r2SCAN's bands fitted to HSE06's (with spin-orbit coupling) predicts that Ge₂O₆Sn (P4₂/mnm) (temperature: 900, bands: hse06, carriers: holes, doping: 19) has a bandgap of the input band structure (HSE06 with SOC) of 3.31 eV.
r2SCAN's bands fitted to HSE06's (with spin-orbit coupling) gives anorpiment (As₂S₃) a bandgap of the input band structure (HSE06 with SOC) of 2.62 eV.
r2SCAN's bands fitted to HSE06's (with spin-orbit coupling) gives Al₂N₂O₃SiSr (P2₁2₁2₁) a bandgap of the input band structure (HSE06 with SOC) of 5.29 eV.
r2SCAN's bands fitted to HSE06's (with spin-orbit coupling) predicts that BeCu₂SiTe₄ (I4̄) (temperature: 600, bands: hse06, carriers: holes, doping: 19) has a bandgap of the input band structure (HSE06 with SOC) of 1.20 eV.
r2SCAN's bands fitted to HSE06's (with spin-orbit coupling) predicts that AlGaTe₃ (Cc) has a bandgap of the input band structure (HSE06 with SOC) of 1.23 eV.
r2SCAN's bands fitted to HSE06's (with spin-orbit coupling) predicts that Ag2GaBS4 (I-4) has a bandgap of the input band structure (HSE06 with SOC) of 2.86 eV.
r2SCAN's bands fitted to HSE06's (with spin-orbit coupling) gives Li2BaSiTe4 (I-42m) a bandgap of the input band structure (HSE06 with SOC) of 1.40 eV.
r2SCAN's bands fitted to HSE06's (with spin-orbit coupling) gives ordered CuGaTe₁.₅S₀.₅ (C2) a bandgap of the input band structure (HSE06 with SOC) of 1.36 eV.
r2SCAN's bands fitted to HSE06's (with spin-orbit coupling) predicts that GeK₂Se₃ (P1̄) has a bandgap of the input band structure (HSE06 with SOC) of 2.60 eV.
r2SCAN's bands fitted to HSE06's (with spin-orbit coupling) gives Hg₂MgTe₃ (Cc) a bandgap of the input band structure (HSE06 with SOC) of 0.77 eV.
r2SCAN's bands fitted to HSE06's (with spin-orbit coupling) gives BeCdP₄Sn₂ (I4̄) a bandgap of the input band structure (HSE06 with SOC) of 1.58 eV.
r2SCAN's bands fitted to HSE06's (with spin-orbit coupling) predicts that CdCu₂Se₄Si (I4̄2m) (temperature: 300, bands: hse06, carriers: holes, doping: 19) has a bandgap of the input band structure (HSE06 with SOC) of 1.45 eV.
r2SCAN's bands fitted to HSE06's (with spin-orbit coupling) gives NaCuSe2 (P21/c) (temperature: 600, bands: hse06, carriers: electrons, doping: 19) a bandgap of the input band structure (HSE06 with SOC) of 0.95 eV.
r2SCAN's bands fitted to HSE06's (with spin-orbit coupling) gives Bi₂OS₂ (C2/m) a bandgap of the input band structure (HSE06 with SOC) of 1.57 eV.
r2SCAN's bands fitted to HSE06's (with spin-orbit coupling) gives BaMg₂P₂ (P3̄m1) a bandgap of the input band structure (HSE06 with SOC) of 1.76 eV.
r2SCAN's bands fitted to HSE06's (with spin-orbit coupling) predicts that La3CuSiSe7 (P63) has a bandgap of the input band structure (HSE06 with SOC) of 2.15 eV.
r2SCAN's bands fitted to HSE06's (with spin-orbit coupling) gives O₃SnZr (R3m) (temperature: 900, bands: hse06, carriers: holes, doping: 19) a bandgap of the input band structure (HSE06 with SOC) of 3.74 eV.
r2SCAN's bands fitted to HSE06's (with spin-orbit coupling) gives Li2PtO2 (Immm) a bandgap of the input band structure (HSE06 with SOC) of 3.51 eV.
r2SCAN's bands fitted to HSE06's (with spin-orbit coupling) predicts that Cu₂GeS₂Te₂Zn (Pmn2₁) has a bandgap of the input band structure (HSE06 with SOC) of 1.35 eV.
r2SCAN's bands fitted to HSE06's (with spin-orbit coupling) gives Mg₃S₂Se (Cc) a bandgap of the input band structure (HSE06 with SOC) of 4.04 eV.
r2SCAN's bands fitted to HSE06's (with spin-orbit coupling) predicts that InSe₂ (P2₁/c) has a bandgap of the input band structure (HSE06 with SOC) of 1.09 eV.
r2SCAN's bands fitted to HSE06's (with spin-orbit coupling) predicts that Ag₂CdS₃SeSi (Cm) has a bandgap of the input band structure (HSE06 with SOC) of 1.85 eV.
r2SCAN's bands fitted to HSE06's (with spin-orbit coupling) predicts that Ca₃Se₄Sn (R3̄m) (temperature: 600, bands: hse06, carriers: electrons, doping: 19) has a bandgap of the input band structure (HSE06 with SOC) of 1.99 eV.
r2SCAN's bands fitted to HSE06's (with spin-orbit coupling) gives GaLiMg₂Se₄ (Pmn2₁) (temperature: 900, bands: hse06, carriers: holes, doping: 19) a bandgap of the input band structure (HSE06 with SOC) of 3.37 eV.
r2SCAN's bands fitted to HSE06's (with spin-orbit coupling) predicts that beta-Ca₃N₂ has a bandgap of the input band structure (HSE06 with SOC) of 1.72 eV.
r2SCAN's bands fitted to HSE06's (with spin-orbit coupling) predicts that MgSb₄Se₇ (P3̄m1) (temperature: 900, bands: hse06, carriers: holes, doping: 19) has a bandgap of the input band structure (HSE06 with SOC) of 0.37 eV.
r2SCAN's bands fitted to HSE06's (with spin-orbit coupling) gives Bi2O2Se (I4/mmm) a bandgap of the input band structure (HSE06 with SOC) of 0.82 eV.
r2SCAN's bands fitted to HSE06's (with spin-orbit coupling) predicts that ordered Ga₀.₅Al₀.₅Sb (I4̄2d) has a bandgap of the input band structure (HSE06 with SOC) of 1.23 eV.
r2SCAN's bands fitted to HSE06's (with spin-orbit coupling) gives AlN₃SiSr (P2₁) a bandgap of the input band structure (HSE06 with SOC) of 4.61 eV.
r2SCAN's bands fitted to HSE06's (with spin-orbit coupling) gives AsCdPSi (I2₁2₁2₁) a bandgap of the input band structure (HSE06 with SOC) of 1.83 eV.
r2SCAN's bands fitted to HSE06's (with spin-orbit coupling) gives InNaS₂ (I4̄2d) a bandgap of the input band structure (HSE06 with SOC) of 3.02 eV.
r2SCAN's bands fitted to HSE06's (with spin-orbit coupling) gives ordered BeTe₀.₅Se₀.₅ (I4̄2d) a bandgap of the input band structure (HSE06 with SOC) of 2.72 eV.